DFT results

PBEsol at r²SCAN's lattice run on alpha-Al2O3, C_O-Zn_Al associate, charge +2, C1 symmetry, local vibrational mode: the 2nd highest of 2, an asymmetric O-C-O stretch (remark: its lab check passed, but had no case like this) finished: harmonic wavenumber = 946 cm^-1
DFT (PBEsol) run on α-cristobalite SiO2(101) with 4.9 single silanols per nm², band of the bend of OH bonded to Al and Si (one mode per cell) at the reacting site before the step Al-O-H* + HfCl4 → Al-O-HfCl3* + HCl (earlier: AlMe3 monomer binds at O-H and loses Me as CH4, then H2O replaces the grafted group's Me with OH, releasing CH4 (twice)), 1.6 nm² cell (remark: such values missed their lab check in r2SCAN+rVV10) finished: harmonic wavenumber = 1165 cm^-1